Relaxed structures from a DFT study of the step TiCl2* → TiCl* + Cl* (earlier: TiCl4 dissociates at its bond to Cl, then the fragment gives Cl to the face) on bare Mo(110)

They can include metastable forms, forms that only their symmetry keeps from distorting, and reference structures, such as a clean host or a free molecule. Many lattices were held, and may come from another functional. Learned potentials proposed many of the starting structures, and made any amorphous part.

A slab (4 Cl, 64 Mo and 1 Ti atoms), relaxed in r2SCAN+rVV10 with the first 32 atoms held:
69
Lattice="10.8912 0 0 -3.6304 10.2683 0 0 0 19" pbc="T T F"
Mo 0.908 1.284 4.75
Mo 3.63 1.284 4.75
Mo 6.353 1.284 4.75
Mo 9.076 1.284 4.75
Mo 0 3.851 4.75
Mo 2.723 3.851 4.75
Mo 5.446 3.851 4.75
Mo 8.168 3.851 4.75
Mo -0.908 6.418 4.75
Mo 1.815 6.418 4.75
Mo 4.538 6.418 4.75
Mo 7.261 6.418 4.75
Mo -1.815 8.985 4.75
Mo 0.908 8.985 4.75
Mo 3.63 8.985 4.75
Mo 6.353 8.985 4.75
Mo 0 0 6.973
Mo 2.723 0 6.973
Mo 5.446 0 6.973
Mo 8.168 0 6.973
Mo -0.908 2.567 6.973
Mo 1.815 2.567 6.973
Mo 4.538 2.567 6.973
Mo 7.261 2.567 6.973
Mo -1.815 5.134 6.973
Mo 0.908 5.134 6.973
Mo 3.63 5.134 6.973
Mo 6.353 5.134 6.973
Mo -2.723 7.701 6.973
Mo 0 7.701 6.973
Mo 2.723 7.701 6.973
Mo 5.446 7.701 6.973
Mo 0.902 1.28 9.179
Mo 3.64 1.299 9.189
Mo 6.351 1.294 9.178
Mo 9.06 1.287 9.173
Mo 2.731 3.847 9.211
Mo 5.448 3.846 9.227
Mo 8.169 3.848 9.19
Mo 0.015 3.862 9.181
Mo -0.935 6.407 9.186
Mo 1.814 6.424 9.219
Mo 4.538 6.436 9.182
Mo 7.255 6.4 9.193
Mo -1.815 8.98 9.218
Mo 0.911 8.989 9.218
Mo 3.61 8.97 9.189
Mo 6.362 8.969 9.204
Mo 2.649 0.014 11.323
Mo 8.184 0.009 11.323
Mo -0.889 2.587 11.324
Mo -1.826 5.164 11.336
Mo 0.828 5.166 11.301
Mo 6.372 5.157 11.293
Mo 5.453 7.712 11.316
Mo 5.373 0.023 11.352
Mo 10.805 0.059 11.411
Mo 4.596 2.485 11.351
Mo 1.823 2.581 11.352
Mo 3.594 5.171 11.364
Mo 2.812 7.632 11.378
Mo -2.675 7.719 11.366
Mo 0.05 7.669 11.373
Mo 7.275 2.561 11.456
Ti 9.048 1.377 13.343
Cl 3.32 3.469 13.277
Cl 1.501 8.589 13.288
Cl -2.377 9.391 13.317
Cl 7.212 2.628 14.036

A slab (4 Cl, 64 Mo and 1 Ti atoms), relaxed in rev-vdW-DF2 with the first 32 atoms held:
69
Lattice="10.8912 0 0 -3.6304 10.2683 0 0 0 19" pbc="T T F"
Mo 0.908 1.284 4.75
Mo 3.63 1.284 4.75
Mo 6.353 1.284 4.75
Mo 9.076 1.284 4.75
Mo 0 3.851 4.75
Mo 2.723 3.851 4.75
Mo 5.446 3.851 4.75
Mo 8.168 3.851 4.75
Mo -0.908 6.418 4.75
Mo 1.815 6.418 4.75
Mo 4.538 6.418 4.75
Mo 7.261 6.418 4.75
Mo -1.815 8.985 4.75
Mo 0.908 8.985 4.75
Mo 3.63 8.985 4.75
Mo 6.353 8.985 4.75
Mo 0 0 6.973
Mo 2.723 0 6.973
Mo 5.446 0 6.973
Mo 8.168 0 6.973
Mo -0.908 2.567 6.973
Mo 1.815 2.567 6.973
Mo 4.538 2.567 6.973
Mo 7.261 2.567 6.973
Mo -1.815 5.134 6.973
Mo 0.908 5.134 6.973
Mo 3.63 5.134 6.973
Mo 6.353 5.134 6.973
Mo -2.723 7.701 6.973
Mo 0 7.701 6.973
Mo 2.723 7.701 6.973
Mo 5.446 7.701 6.973
Mo 0.903 1.28 9.175
Mo 3.639 1.298 9.186
Mo 6.352 1.296 9.173
Mo 9.06 1.288 9.169
Mo 2.732 3.846 9.206
Mo 5.447 3.847 9.223
Mo 8.169 3.848 9.189
Mo 0.015 3.86 9.178
Mo -0.937 6.407 9.182
Mo 1.815 6.424 9.215
Mo 4.538 6.436 9.179
Mo 7.256 6.402 9.19
Mo -1.815 8.979 9.211
Mo 0.91 8.99 9.21
Mo 3.61 8.972 9.187
Mo 6.364 8.969 9.202
Mo 2.65 0.011 11.316
Mo 5.375 0.018 11.348
Mo 8.178 0.008 11.319
Mo 4.6 2.481 11.346
Mo -0.895 2.587 11.323
Mo 1.825 2.589 11.345
Mo -1.825 5.165 11.334
Mo 0.828 5.163 11.294
Mo 6.369 5.159 11.29
Mo 5.455 7.704 11.315
Mo 10.803 0.062 11.397
Mo 3.592 5.164 11.359
Mo 2.818 7.629 11.372
Mo -2.675 7.718 11.362
Mo 0.049 7.675 11.359
Mo 7.275 2.562 11.451
Ti 9.051 1.362 13.336
Cl 3.332 3.453 13.272
Cl 1.51 8.581 13.277
Cl -2.4 9.398 13.306
Cl 7.206 2.625 14.013

A slab (4 Cl, 64 Mo and 1 Ti atoms), relaxed in PBEsol with the first 32 atoms held:
69
Lattice="10.8912 0 0 -3.6304 10.2683 0 0 0 19" pbc="T T F"
Mo 0.908 1.284 4.75
Mo 3.63 1.284 4.75
Mo 6.353 1.284 4.75
Mo 9.076 1.284 4.75
Mo 0 3.851 4.75
Mo 2.723 3.851 4.75
Mo 5.446 3.851 4.75
Mo 8.168 3.851 4.75
Mo -0.908 6.418 4.75
Mo 1.815 6.418 4.75
Mo 4.538 6.418 4.75
Mo 7.261 6.418 4.75
Mo -1.815 8.985 4.75
Mo 0.908 8.985 4.75
Mo 3.63 8.985 4.75
Mo 6.353 8.985 4.75
Mo 0 0 6.973
Mo 2.723 0 6.973
Mo 5.446 0 6.973
Mo 8.168 0 6.973
Mo -0.908 2.567 6.973
Mo 1.815 2.567 6.973
Mo 4.538 2.567 6.973
Mo 7.261 2.567 6.973
Mo -1.815 5.134 6.973
Mo 0.908 5.134 6.973
Mo 3.63 5.134 6.973
Mo 6.353 5.134 6.973
Mo -2.723 7.701 6.973
Mo 0 7.701 6.973
Mo 2.723 7.701 6.973
Mo 5.446 7.701 6.973
Mo 0.903 1.279 9.15
Mo 6.352 1.296 9.148
Mo 9.059 1.288 9.141
Mo 3.64 1.299 9.161
Mo 2.731 3.846 9.179
Mo 5.448 3.848 9.201
Mo 8.168 3.85 9.164
Mo 0.016 3.861 9.156
Mo -0.938 6.406 9.157
Mo 1.813 6.424 9.191
Mo 4.54 6.437 9.154
Mo 7.255 6.4 9.164
Mo -1.815 8.98 9.185
Mo 0.91 8.991 9.185
Mo 3.61 8.972 9.163
Mo 6.363 8.968 9.177
Mo 0.828 5.165 11.245
Mo 6.373 5.16 11.239
Mo 2.65 0.008 11.268
Mo 5.371 0.016 11.297
Mo 8.18 0.01 11.265
Mo 10.805 0.06 11.344
Mo 4.596 2.482 11.294
Mo -0.895 2.589 11.264
Mo 1.827 2.59 11.293
Mo -1.823 5.168 11.281
Mo 3.59 5.165 11.302
Mo 2.814 7.63 11.316
Mo -2.674 7.72 11.307
Mo 0.05 7.675 11.307
Mo 5.454 7.703 11.261
Mo 7.274 2.563 11.401
Cl 3.322 3.463 13.172
Cl 1.51 8.579 13.181
Cl -2.401 9.39 13.205
Ti 9.049 1.374 13.252
Cl 7.228 2.632 13.93
